Computed values

formula	case	method	remark	result
amorphous SiO2 with 4.1 OH per 100 Å² of surface	reaction O-H* + Ru(EtCp)2 → O-Ru(EtCp)* + EtCpH (Ru(EtCp)2 = bis(ethylcyclopentadienyl)ruthenium) at a full inhibitor layer of butyl(dimethylamino)dimethylsilane (bound by SiMe2(nBu)(NMe2) + H* → SiC6H15* + C2H7N; 2.1 per nm²), less one molecule per cell,, surface cell area 1.45 nm²	optB88-vdW//r²SCAN+rVV10	not checked against measurements; an unconfirmed saddle; one patch of a glass that a learned potential made; the slab has a lower form	transition-state energy relative to the separated reactants 0.50 eV; activation barrier relative to the adsorbed state 1.90 eV
non-crystalline Si3N4 with 4.3 surface NH2 and 4.3 surface NH per square nanometer	reaction Ru(dmbd)(CO)3 → Ru(dmbd)(CO)2* + CO (Ru(dmbd)(CO)3 = tricarbonyl(2,3-dimethylbutadiene)ruthenium) at a full inhibitor layer of acetic acid (bound by AcOH + NH2* → C2H3O2* + NH3; 4.3 per nm²), less one molecule per cell,, surface cell area 1.16 nm²	HSE06-D3(BJ)//r²SCAN+rVV10	not checked against measurements; an unconfirmed saddle; its edge-sharing tetrahedra may be unusually reactive; one patch of a glass that a learned potential made; the slab has a lower form	transition-state energy relative to the separated reactants 1.37 eV; activation barrier relative to the adsorbed state 2.20 eV; ΔE‡ shift of the TS level by the inhibitor (inhibited − uninhibited, best site on each) 0.33 eV
amorphous Al2O3 with 7.2 OH per 100 Å² of surface	reaction [C4H10O3P]* + Mo(cht)(CO)3 → [C4H10O3P]Mo(cht)(CO)2* + CO (Mo(cht)(CO)3 = tricarbonyl(cycloheptatriene)molybdenum) at a full inhibitor layer of butylphosphonic acid (bound by BuPO3H2 + OH* → PC4H10O3* + H2O; 5.4 per nm²), less one molecule per cell,, surface cell area 1.11 nm²	r²SCAN+rVV10	not checked against measurements; an unconfirmed saddle; one patch of a glass that a learned potential made; the reference layer relaxed to a lower form; the slab has a lower form	transition-state energy relative to the separated reactants 1.43 eV; activation barrier relative to the adsorbed state 2.18 eV
bare (110) face of tungsten	reaction Mo(C6H6)2 → Mo(C6H6)* + C6H6* at a full inhibitor layer of acetic acid (bound by AcOH → C2H3O2* + ½ H2; 7.4 per nm²), less one molecule per cell,, surface cell area 1.48 nm²	r²SCAN+rVV10	not checked against measurements; a lower path may exist; a structure isn't fully relaxed; a surface atom is drawn up, over an unknown barrier; from a constrained structure, not a true saddle; the inhibitors move aside, over an unknown barrier	transition-state energy relative to the separated reactants 8.50 eV; ΔE‡ shift of the TS level by the inhibitor (inhibited − uninhibited, best site on each) 12.20 eV
bare (0001) face of ruthenium	reaction Ru(tmm)(CO)3 → Ru(tmm)(CO)2* + CO* (Ru(tmm)(CO)3 = tricarbonyl(trimethylenemethane)ruthenium) at a full inhibitor layer of N,N-dimethylaniline (bound by PhNMe2 → C8H10N* + ½ H2; 1.9 per nm²), surface cell area 1.57 nm²	optB88-vdW//r²SCAN+rVV10	not checked against measurements; the inhibitors move aside, over an unknown barrier; the top may be a constrained point on the way into the layer	transition-state energy relative to the separated reactants 0.77 eV; ΔE‡ shift of the TS level by the inhibitor (inhibited − uninhibited, best site on each) 3.92 eV
hydrogenated amorphous silicon nitride (SiN:H) with 20% H (modelled as Si44N62H26)	reaction Si-N + H2O → Si-OH + H-N of one molecule with one Si-N bond, at one 1.79 Å bond picked for a low transition state and for a low product, with the attacked Si bonded to 1 H and 3 N, and the leaving N to 1 H and 2 Si at angles of 109° and 136° to the bond	r²SCAN+rVV10	barely checked against measurements; the glass is a bond-switching model; probably about 0.2 eV too low, to judge by coupled cluster on molecules; includes a lasting rearrangement of the glass	barrier height ΔE‡ relative to the infinitely separated molecule and glass -0.08 eV
bare Mo(110)	reaction [C4H7O]* + Mo(PhEt)2 → [C4H7O]Mo(PhEt)* + PhEt (Mo(PhEt)2 = bis(ethylbenzene)molybdenum) at a full inhibitor layer of butanal (bound by butanal → C4H7O* + ½ H2; 5.9 per nm²), 1.54 nm² cell	optB88-vdW//r²SCAN+rVV10	not checked against measurements; a higher saddle may lie on the way; from a constrained structure, not a true saddle; the true top may be higher	transition-state energy relative to the separated reactants 2.33 eV; activation barrier relative to the adsorbed state 3.21 eV
amorphous HfO2 with 6.7 OH per 100 Å² of surface	reaction [C5H7O2]* + Ru(tmm)(CO)3 → [C5H7O2]Ru(tmm)(CO)2* + CO (Ru(tmm)(CO)3 = tricarbonyl(trimethylenemethane)ruthenium) at a full inhibitor layer of acetylacetone (enol) (bound by Hacac + OH* → C5H7O2* + H2O; 3.3 per nm²), surface cell area 1.19 nm²	rev-vdW-DF2//r²SCAN+rVV10	not checked against measurements; one patch of a glass that a learned potential made	transition-state energy relative to the separated reactants 1.87 eV; activation barrier relative to the adsorbed state 2.34 eV; final-state energy with products adsorbed, relative to reactants at infinite separation 1.46 eV; reaction energy from the separated reactants to the separated products 1.46 eV